We ran RPBE ΔSCF on r2SCAN+rVV10 geometries on a surface Ru atom (bonded to 9 Ru, and to O of the adsorbate; 0.1 Å above the adsorbate-free surface's top heavy atom; one of 3 alike) beside the adsorbed product of the step OMe* → O* + CH3* (earlier: OMe is adsorbed alone) on adsorbate-free Ru (0001) facet (0.99 nm⁻² coverage) (remark: the product may have lower forms) and found that its Ru 3d5/2 core-level binding energy relative to EF (calibrated against one experimental peak) is 279.96 eV and its XPS chemical shift of Ru 3d5/2 from the substrate component is -0.03 eV.
When a gold-on-zirconium substitution (Au_Zr) in orthorhombic HfZrO4 (Cmmm) is calculated with DD-RSH-CAM, the full width at half maximum of the emission band at room temperature for hole capture at charge -2 is 0.79 eV.
We ran DFT-r2SCAN on an O atom (neighbours Zn at 1.88 Å (which has 2 O), Zn at 1.89 Å (4 O), In at 2.14 Å (5 O); 3.3 Å from the defect) at an O vacancy (charge 0; the missing O was bonded to 2 In, 1 Ga and 1 Zn; nearest metals Zn at 1.5 Å, Ga at 1.6 Å, In at 2.3 Å, In at 2.6 Å and Zn at 3.8 Å) in a-InGaZnO4 (low density, 5.53 g/cc) (remark: such values missed their lab check; a learned potential made the glass) and found that its nuclear quadrupole coupling constant C_Q of ¹⁷O is 5.03 MHz and its EFG asymmetry parameter η is 0.28.
We ran DFT-r2SCAN on a Si DB (three Si back bonds) with the DB atom replaced by P near the Al2O3/Si(001) interface (0.9 Å inside the Si from interface 1, where its top (001) surface meets Al2O3) (remark: one site in one model; not checked against measurements) and found that its passivation reaction energy (negative if exothermic) exchanging atoms with black P and Si (Fermi level at mid-gap of Si) is -1.54 eV.
We ran r2SCAN+rVV10 on a Cl atom (bonded to Al of the surface; one of 4 alike) of intact adsorbed SnCl4 on clean NiAl(110) (1.08 nm⁻² coverage) (remark: partly dissociated, with a bond stretched by over 18%; at best metastable, as a reacted form is lower) and found that its adsorbate–surface Cl–Al bond length is 2.26 Å and its height relative to the topmost heavy atom of the surface before adsorption is 2.4 Å.
When a single Sn dopant replacing a host atom 1.2 Å under the Rh(110) surface is calculated with RPBE on rescaled rev-vdW-DF2 geometries (remark: the same calculation in rev-vdW-DF2 missed its lab check on pure metals), the formation energy of substitutional Sn on the Rh site (relative to bulk solid α-Sn and Rh) is -1.10 eV.
We ran B2GP-PLYP-D3(BJ)//ωB97X-D3(BJ) on the gas-phase dissociative electron attachment e⁻ + EtNH2 → CH3CHNH2⁻ + H (parent molecule: ethylamine) (remark: not checked against measurements) and found that its thermodynamic energy threshold E_thr at 0 K is 4.32 eV.
We ran PBEsol on r2SCAN geometries on a recoiling N atom in Si3N4 (β-Si3N4 structure, on a threefold axis, bonded to 3 Si, 182-atom cell at 0 K, kicked along [-0.73 0.22 0.51 1], 40° from pointing at a bonded neighbour, on a line that passes 0.4 Å from the Si atom 4.3 Å ahead, one trajectory after a recoil of 15.7 eV) (remark: not checked against measurements) and found that its stored defect energy after relaxation is 5.68 eV.